Task: estimate the hybrid DFT (HSE06) result for ZnCdGePbAs4 [C2, monoclinic] (remark: doubtful: it includes the strain energy of another functional's geometry).
Answer: excess enthalpy over a mechanical mixture of I-42m Zn2GePbAs4 and I-42m Cd2GePbAs4 1.847 meV per atom